First-principles data

a Ge dangling bond (backed by two Ge and one Si) near the interface of SiO2 on relaxed Si0.25Ge0.75(001), 0.5 Å into the Si0.25Ge0.75 from interface 2, total charge 0, reaction: Ge• + H2O → Ge-OH + H; RPBE (remark: one path at one site in one model; the bonds that change differ from those named; the released atom ends up bonded, not free; may include a change elsewhere in the stack; not checked against measurements); ΔE_TS vs. DB⁰ + H₂O(g): 1.42 eV; energy of the final state with respect to the neutral dangling bond plus free H₂O: 0.76 eV
Si dangling bond back-bonded to one Ge, one O and one Si near the interface of HfO₂/SiO₂ on Si₀.₅Ge₀.₅(001) pseudomorphically strained to Si, 0.4 Å into the Si0.5Ge0.5 from interface 4, the lower (001) face of Si0.5Ge0.5 against SiO2, total charge 0, reaction: Si• + H2O → Si-OH + H; r2SCAN (remark: one path at one site in one model; the released atom ends up bonded, not free; more than one step, with one saddle converged; not checked against measurements); ΔE_TS vs. DB⁰ + H₂O(g): 0.01 eV
Ga dangling bond back-bonded to three N atoms near the interface of SiO₂ on the polar faces of Al₀.₂₅Ga₀.₇₅N, 0.6 Å into the Al0.25Ga0.75N from interface 1, the metal face, (0001), of Al0.25Ga0.75N against SiO2, total charge 0, reaction: Ga• + H2O → Ga-OH + H; RPBE (remark: one path at one site in one model; the released atom ends up bonded, not free; more than one step, with one saddle converged; not checked against measurements); ΔE_TS vs. DB⁰ + H₂O(g): 0.18 eV